Calculated properties

Q: What does DFT-PBE give for Ba$_4$CoN$_4$Ni [P4/mmm]?
A: The magnetic moment per atom is 0.0 Bohr magnetons per atom.